Simulation summary

Crystal; Symmetry; Case; Theory; Remark; Highest zone-center phonon frequency [cm-1]
MgCd₄Te₅; R3m; uniaxially strained by +2.25% along [11̄00]; PBEsol; without LO-TO splitting; 259